Computed values

[DD-r2SCANH] AgMg2AlS4 [I-42m]: calculated bandgap energy = 4.38 eV
[DFT-HSE06] Be4Mg3Se2Te5 [R3m]: volume = 25.1 Å3/atom
[B1WC] InGa3P3As [Amm2]: calculated bandgap energy = 1.79 eV
[rev-vdW-DF2] CaPdRuGe2 [I-4m2]: volume = 18.7 Å3/atom
[DFT-PBEsol] LaY2Cd [Pmm2], on the lattice of LaY2In: DOS near EF (about ±0.2 eV) = 1.253 states/eV per atom, avg. Fermi velocity vF = 2.337 10⁵ m/s, unscreened plasma energy averaged over polarisation directions = 2.854 eV, direction-averaged ρλ = 17.72 10⁻¹⁶ Ω m²
[r2SCAN+rVV10] Mn3VSe8 [P-3m1]: DOS near EF (about ±0.4 eV) = 0.363 states/eV per atom, spin polarization ratio near the Fermi energy = 76.23 %, highest Γ-point phonon frequency of the simulation cell = 288.0 cm⁻¹, maximum site-projected spin moment = 3.413 Bohr magnetons, enthalpy of mixing ΔH_mix from the P-3m1 end members MnSe2 and VSe2 = 3.757 meV/atom
[HISS] Mo8CuAg [P-1]: DOS near EF (about ±0.4 eV) = 0.632 states/eV per atom, enthalpy of mixing ΔH_mix from the I4/m end members Mo4Ag and Mo4Cu = 10.39 meV/atom
[LDA (VWN)+SOC] Li2Ni3Si [R-3m]: DOS near EF (about ±0.2 eV) = 0.462 states/eV per atom
[DFT-HSE06] CdZn2Se3 [P3m1], under an applied pressure of 3 GPa: calculated bandgap energy = 1.93 eV
[DFT-PBEsol] Ti3Nb3Ir2 [Pmm2]: E_form = -0.54 eV/atom
[DFT-HSE06] AlInGaBAs4 [Pm]: lattice parameter a = 5.660 Å, length of lattice vector b = 3.890 Å, c-axis length = 7.832 Å, calculated density = 5.026 g/cm^3, avg. NN distance rNN = 2.301 Å, β (conventional cell) = 90.05 deg
[DFT-HSE06] Mg2Mn2S3Te [Pm]: E_form = -1.17 eV/atom